{"formula": "SnGeSe2", "sg": "Cm", "xc": "HSE", "remark": "doubtful: it includes the strain energy of another functional's geometry", "mixing enthalpy with respect to I4/m GeSe and I4/m SnSe [meV per atom]": 8.077}